PBE run on hexagonal HfZrN₂ (P-6m2), Vac_{Zr}⁰ center, calculated in a cell of 36 atoms finished: electronic density of states near the Fermi level (within about 0.4 eV) = 0.254 states/eV per atom